First-principles data

## GeClBr (C2/m)
r2SCAN+rVV10 results
average volume per atom: 29 Å³ per atom

## BaZn<sub>2</sub>Si (barium zinc silicide) (R3m, No. 160)
HSEsol results
average volume per atom: 23 Å³ per atom